Calculated properties

orthorhombic Sr2MgIrGa2 [Ibam] by r²SCAN → magnitude of the Mg quadrupole coupling constant 3.79 MHz, frequency of the uppermost Mg NQR line 1.14 MHz, V_zz(Ga) 5.28 ×10²¹ V/m², EFG asymmetry (Ga) 0.35, magnitude of the Ga quadrupole coupling constant 21.8 MHz, frequency of the uppermost Ga NQR line 11.1 MHz
monoclinic BaBi2F8 [C2/m] by r²SCAN → F 2p orbital occupancy per atom 5.7, occupied F 2p band center relative to the valence band maximum -2.79 eV
tetragonal WPdAu [P4/nmm] by r²SCAN → unscreened Drude plasma energy 6.00 eV, minimum unscreened ħω_p over polarizations 4.06 eV, lowest bulk plasmon energy 21.01 eV, plasmonic quality factor −ε_1/ε_2 at 633 nm 0.39, solar absorptance of an opaque sample 34 %, visible light transmittance of a 10 nm film 20 %
monoclinic Ta2Te3 [P2_1/m] by r2SCAN+rVV10 → volume-normalized absorption cross section of a small nanosphere in water (400–700 nm) 10 μm²/μm³, volume-normalized absorption cross section of a small nanosphere in water (700–1350 nm) 4.5 μm²/μm³